- monoclinic HfO2 in P21/c, F on O's site next to Y on Hf's site, charge -1, spin 1/2, on the O site with 3 Hf at a mean 2.08 Å, about C1 symmetry, nucleus: O with 4 Hf at 2.12 to 2.29 Å, 2.12 Å from the atom with the most spin: r2SCAN on HSE06 geometries (remark: in a test radical the isotropic part was over 25% off the all-electron value) ¹⁷O A_iso -9.72 MHz, axial component of the ¹⁷O hyperfine tensor, (A∥ − A_iso)/2 -6.99 MHz
- sapphire (alumina), iridium at the aluminum position (Ir_{Al}), charge +2, spin 1, about C1 symmetry, nucleus: O with 3 Al at 1.88 to 2.04 Å and 1 Ir at 1.95 Å, 1.95 Å from the atom with the most spin: DD-PBE0 on HSE06 geometries ¹⁷O A_iso -4.37 MHz, axial component of the ¹⁷O hyperfine tensor, (A∥ − A_iso)/2 -7.20 MHz, net unpaired spin inside the atomic Voronoi polyhedron 0.075 electrons